[r2SCAN+rVV10] Ni3CoV4Te8 [Pm]: monolayer ionization potential = 4.55 eV, vacuum-level shift from one side of a freestanding layer to the other = 0.02 eV, calculated Eg(monolayer) − Eg(bulk) = 0.00 eV, net magnetic moment per unit area of a freestanding monolayer = 6.5 μB per nm², exfoliation energy normalised by in-plane area = 23.2 meV/Å^2
[rev-vdW-DF2] LiSn2As2 [R-3m]: monolayer ionization potential = 4.83 eV, vacuum-level shift from one side of a freestanding layer to the other = 0.00 eV, calculated Eg(monolayer) − Eg(bulk) = 0.00 eV, net magnetic moment per unit area of a freestanding monolayer = 0 μB per nm², exfoliation energy normalised by in-plane area = 56.8 meV/Å^2
[r2SCAN+rVV10] KYSn4S10 [C2/m]: monolayer ionization potential = 7.29 eV, vacuum-level shift from one side of a freestanding layer to the other = 0.00 eV, calculated Eg(monolayer) − Eg(bulk) = 0.17 eV, net magnetic moment per unit area of a freestanding monolayer = 0 μB per nm², exfoliation energy normalised by in-plane area = 15.9 meV/Å^2